First-principles data

- FeSi-type chromium monosilicide: MACE-MPA-0 (machine-learned potential) (remark: without LO-TO splitting) top optical phonon 414 cm⁻¹
- Sr4N2Se [Cmcm], lattice fixed to that of Ca4N2Se: DD-r²SCANH calculated band gap 1.69 eV
- Ru2MoTi3 [Cmmm]: PET-OMat-S (machine-learned potential) (remark: without LO-TO splitting) top optical phonon 273 cm⁻¹
- Cs2GeF2Cl4 [I4/mmm], under biaxial strain of +1% in the (001) plane: DFT-HSE06 calculated smallest direct gap 4.627 eV
- ZnCaSi [C2/m]: DFT-PBEsol energy of formation -0.43 eV per atom
- ordered Sc0.25In0.25Al0.5N [R3m]: DFT-r2SCAN mean electron mass 0.62 electron masses
- AlInS3 [R32]: DFT-r2SCAN hole mass (harmonic mean over directions) 0.690 m_e
- BiGa3Se4Te2 [Cm]: rVV10 energy of formation -0.34 eV per atom
- RbCdSb [P63/mmc]: PBEsol+D3(BJ) (remark: doubtful: it relaxed to a cell whose proportions differ from the given one's by over 8%) mean electron mass 0.03 electron masses
- B3 beryllium telluride: rSCAN calculated band gap 2.35 eV [experimental value: band gap 2.8 eV (indirect)]
- NbTaSiC3 [P3m1]: DFT-PBEsol elastic constant C33 382.3 GPa, elastic constant C44 28.87 GPa, Poisson's ratio (Hill average) 0.357, longitudinal speed of sound in a polycrystal 6.356 km/s, transverse speed of sound in a polycrystal 2.999 km/s, elastic Debye temperature 430.8 K
- AlBPSb [P3m1], biaxially strained by +2% in the (0001) plane, cell otherwise fixed: DFT-r2SCAN calculated smallest direct gap 1.112 eV
- ordered In0.25Al0.75As [Pmm2]: DFT-HSE06 lowest optical phonon at the zone centre (negative if imaginary) 65.43 cm⁻¹
- Ni5Ta [P-62m], -1.5% [0001] uniaxial strain: r²SCAN+SOC density of states within about 0.2 eV of the Fermi level 0.730 states/eV per atom, energy relative to the unstrained cell 2.552 meV/atom, uniaxial stress, positive in tension -4.792 GPa
- Sc3SeTe2 [Immm]: rMS-RPBEl volume 24.2 Å³ per atom
- ZnPtHfMg [F-43m]: DFT-PBEsol resistivity at 300 K 42.2 μΩ cm